DD-RSH-CAM predicts that Pb on the Cd site in wurtzite CdS has a luminescence band width at room temperature for capture of an electron by the defect with charge +1 of 0.40 eV.
DD-RSH-CAM predicts that Si on the As site in InAl3As4 (space group P-43m, no. 215) (ordered alloy) (remark: not converged with the cell's size; this method missed its lab check on levels) has a luminescence band width at room temperature for capture of an electron by the defect with charge 0 of 0.30 eV.
DFT-HSE06 gives C on the Se site in Zn4SeS3 (space group P-43m, no. 215) (ordered alloy) a free-to-bound emission linewidth at room temperature (hole capture in charge state -2) of 0.43 eV.
DD-RSH-CAM gives Ni on the Al site in GaAl3P4 (space group P-43m, no. 215) (ordered alloy) (remark: this method missed its lab check on levels) a luminescence band width at room temperature for capture of an electron by the defect with charge 0 of 0.24 eV.
DD-RSH-CAM predicts that W on the Ge site in rutile GeO2 has a luminescence band width at room temperature for capture of an electron by the defect with charge +2 of 0.71 eV.
DD-RSH-CAM predicts that Ag on the Al site in YAG (Y3Al5O12) (space group Ia-3d, no. 230) (16a site, CN = 6 (O), d_avg = 1.92 Å) has a free-to-bound emission linewidth at room temperature (hole capture in charge state -2) of 0.77 eV.
DD-RSH-CAM gives Er on the Cd site in Mg3CdTe4 (space group P-43m, no. 215) (ordered alloy) (remark: a charge may not be stable; this method missed its lab check on levels) a free-to-bound emission linewidth at room temperature (hole capture in charge state 0) of 0.48 eV.
DD-RSH-CAM predicts that Ti on the Zn site in Zn2SnO4 (space group P4122, no. 91) (4a site, CN = 6 (O), d_avg = 2.13 Å) (remark: this method missed its lab check on levels) has a free-to-bound emission linewidth at room temperature (hole capture in charge state +1) of 0.73 eV.
DFT-HSE06 gives Pt on the Al site in Al7BN8 (space group Cm, no. 8) (ordered compound, not a random alloy, Wyckoff site 4b, 4 × N at d_avg = 1.90 Å) a free-to-bound emission linewidth at room temperature (hole capture in charge state -1) of 0.64 eV.
DFT-HSE06 predicts that Ni on the Zn site in zinc-blende ZnS (remark: this method missed its lab check on levels) has a free-to-bound emission linewidth at room temperature (hole capture in charge state -1) of 0.29 eV.